DFT results

Within r²SCAN, CsTaWO₆ in R3m is found to have a volumetric mass density of 7.54 g/cc, a decomposition energy (negative if stable) of 301 meV per atom and an E_coh of 6.16 eV atom⁻¹.

Cs₂SnICl₃ in Cmc2₁ was studied in DD-r2SCANH with spin-orbit coupling, where its DD-r²SCANH direct–fundamental gap difference Eg,dir − Eg equals 0.05 eV.

Within r²SCAN, K7Na3Cl10 in R-3m is found to have a volumetric mass density of 2.05 g/cc, a decomposition energy (negative if stable) of 16 meV per atom and an E_coh of 3.29 eV atom⁻¹. When Na0.3K0.7Cl (alloy, Fm-3m) is measured, the density is 2.0217 g/cm³ (X-ray density from lattice constant).

Within r2SCAN+rVV10, Zr₅Ru in P4/mmm is found to have an E_f of -0.2 eV atom⁻¹.